Computed values

With hybrid DFT (HSE06), we obtain for a Ba-on-Cu antisite defect in orthorhombic BaCu2Se2 (4c (0.06, 0.25, 0.89)) (remark: further charges may be stable) a (0/+) defect level above the top of the valence band of 1.68 eV and a (0/+) defect level below the bottom of the conduction band of 0.01 eV.
With hybrid DFT (HSE06), we obtain for an As-on-Si antisite defect in orthorhombic CdSiAsP [I212121] a (0/+) defect level above the top of the valence band of 1.35 eV, a (0/+) defect level below the bottom of the conduction band of 0.50 eV, a (-/0) defect level above the top of the valence band of 1.59 eV and a (-/0) defect level below the bottom of the conduction band of 0.26 eV.
With hybrid DFT (HSE06), we obtain for F on O's site next to La on Hf's site in monoclinic HfO2 [P21/c] (remark: the host may rearrange around F_O–La_Hf(+2)) a (+/2+) defect level above the top of the valence band of 0.23 eV and a (+/2+) defect level below the bottom of the conduction band of 5.46 eV.
With r²SCAN with HSE06 band edges, we obtain for a Sr-on-Mg antisite defect in tetragonal SrMg3TiN4 [I41/a] (16f site at (0.02, 0.41, 0.06)) a (0/+) defect level above the top of the valence band of 0.39 eV, a (0/+) defect level below the bottom of the conduction band of 3.20 eV, a (-/0) defect level above the top of the valence band of 3.43 eV and a (-/0) defect level below the bottom of the conduction band of 0.17 eV.
With r²SCAN+rVV10 with HSE06 band edges, we obtain for a Sb-for-Sn substitution in orthorhombic Ag2SnSeS2 [Cmc21] a (0/+) defect level above the top of the valence band of 0.53 eV, a (0/+) defect level below the bottom of the conduction band of 0.51 eV, a (-/0) defect level above the top of the valence band of 0.55 eV and a (-/0) defect level below the bottom of the conduction band of 0.49 eV.
With hybrid DFT (HSE06), we obtain for interstitial O in Ca2SnO4 [Pbam] a (+/2+) defect level above the top of the valence band of 0.63 eV, a (+/2+) defect level below the bottom of the conduction band of 3.90 eV, a (0/+) defect level above the top of the valence band of 1.01 eV, a (0/+) defect level below the bottom of the conduction band of 3.53 eV, a (2-/0) defect level above the top of the valence band of 2.98 eV and a (2-/0) defect level below the bottom of the conduction band of 1.55 eV.
Calculations on O on S's site in BaS2 [C2/c] with r²SCAN+rVV10 with HSE06 band edges (remark: further charges may be stable) yield a (0/+) defect level above the top of the valence band of 0.61 eV and a (0/+) defect level below the bottom of the conduction band of 2.10 eV.
With r²SCAN with HSE06 band edges, we obtain for a C-for-Si substitution in hexagonal WSi2 a (4-/2-) defect level above the top of the valence band of 0.23 eV and a (4-/2-) defect level below the bottom of the conduction band of 0.20 eV.
Calculations on a vacant S site in monoclinic TlSbP2S6 [P21] (Wyckoff position 2a (0.09, 0.7, 0.23)) with r²SCAN+rVV10 with HSE06 band edges yield a (2-/-) defect level above the top of the valence band of 2.16 eV and a (2-/-) defect level below the bottom of the conduction band of 0.47 eV.
With r²SCAN with HSE06 band edges, we obtain for an Al-for-Zr substitution in triclinic ordered Hf0.5Zr0.5O2 [P-1] a (-/0) defect level above the top of the valence band of 1.20 eV and a (-/0) defect level below the bottom of the conduction band of 4.18 eV.
With PBE0, we obtain for a Si-for-Y substitution in cubic Y2O3 [Ia-3] (remark: some electrons of Si_Y(-2) may be the host's own) a (2-/-) defect level above the top of the valence band of 5.86 eV.
With r²SCAN with HSE06 band edges, we obtain for a vacant P site in chalcopyrite BeSnP2 a (0/+) defect level above the top of the valence band of 0.67 eV, a (0/+) defect level below the bottom of the conduction band of 0.97 eV, a (-/0) defect level above the top of the valence band of 1.17 eV and a (-/0) defect level below the bottom of the conduction band of 0.47 eV.
With hybrid DFT (HSE06), we obtain for interstitial H in Nb2NiRuSn2 [I-42d] a (0/+) defect level above the top of the valence band of 0.57 eV and a (0/+) defect level below the bottom of the conduction band of 0.00 eV.
Calculations on a vacant Ge site in zinc-blende Si0.5Ge0.5 (ordered alloy structure) with hybrid DFT (HSE06) (remark: v_Ge(-1) can rearrange into a lower defect; v_Ge(-2) can rearrange into a lower defect) yield a (2-/-) defect level above the top of the valence band of 0.81 eV and a (2-/-) defect level below the bottom of the conduction band of 0.28 eV.
Calculations on a Cr-for-Sc substitution in rhombohedral Sc3InS6 [R3] (Wyckoff position 3a (0, 0, 0.2)) with hybrid DFT (HSE06) yield a (-/0) defect level above the top of the valence band of 2.00 eV and a (-/0) defect level below the bottom of the conduction band of 0.40 eV.
Calculations on a Ni-for-Zn substitution in orthorhombic Zn2VN3 [Cmc21] with r²SCAN with HSE06 band edges (remark: further charges may be stable) yield a (0/+) defect level above the top of the valence band of 0.96 eV, a (0/+) defect level below the bottom of the conduction band of 1.39 eV, a (-/0) defect level above the top of the valence band of 2.07 eV and a (-/0) defect level below the bottom of the conduction band of 0.27 eV.
Calculations on a Cl-for-O substitution in monoclinic LiHo3Ge2O8F2 [C2/c] (8f site at (0.16, 0.43, 0.37)) with DD-RSH-CAM (remark: 4f levels left out) yield a (-/+) defect level above the top of the valence band of 5.59 eV and a (-/+) defect level below the bottom of the conduction band of 2.51 eV.
With DD-RSH-CAM, we obtain for a H interstitial in orthorhombic RbMoO3(IO3) [Pna21] a (0/+) defect level above the top of the valence band of 3.33 eV and a (0/+) defect level below the bottom of the conduction band of 1.80 eV.
Calculations on an O interstitial in cubic K2AgSb3O9 [Pn-3] with hybrid DFT (HSE06) (remark: further charges may be stable) yield a (-/+) defect level above the top of the valence band of 1.11 eV and a (-/+) defect level below the bottom of the conduction band of 1.80 eV.
Calculations on a pair made of a P-for-Si substitution and a Ti-for-Si substitution in beta-Si3N4 with DFT (r2SCAN) (remark: some electrons of P_Si–Ti_Si(-3) may be the host's own) yield a (3-/2-) defect level above the top of the valence band of 4.57 eV.
With hybrid DFT (HSE06), we obtain for a N-for-Te substitution in rhombohedral TlLuTe2 [R-3m] a (-/0) defect level above the top of the valence band of 0.00 eV and a (-/0) defect level below the bottom of the conduction band of 0.96 eV.
With r²SCAN+rVV10 with HSE06 band edges, we obtain for a vacant Se site in monoclinic Ba2P2Se6 [P21/c] (Wyck. 4e, frac. coords [0.33, 0.52, 0.26]) a (+/2+) defect level above the top of the valence band of 0.06 eV, a (+/2+) defect level below the bottom of the conduction band of 3.07 eV, a (0/+) defect level above the top of the valence band of 0.40 eV and a (0/+) defect level below the bottom of the conduction band of 2.73 eV.
Calculations on O on P's site in In8As7P [F-43m] with DD-RSH-CAM (remark: further charges may be stable) yield a (0/+) defect level above the top of the valence band of 0.58 eV and a (0/+) defect level below the bottom of the conduction band of 0.00 eV.
Calculations on a La-for-Sr substitution in double perovskite Sr2ZnMoO6 [I4/m] with r²SCAN with HSE06 band edges (remark: further charges may be stable) yield a (0/+) defect level above the top of the valence band of 3.03 eV and a (0/+) defect level below the bottom of the conduction band of 0.62 eV.